Simulation summary

Calculations on Nb5C2N3 (space group R-3m) with MACE-MPA-0 (machine-learned potential) (remark: without LO-TO splitting) yield a highest Γ-point phonon frequency of 533 cm^-1.

With DFT (LDA), we obtain for Ca3PCl3 perovskite a reciprocal of the direction-averaged inverse hole effective mass of 0.419 m_e.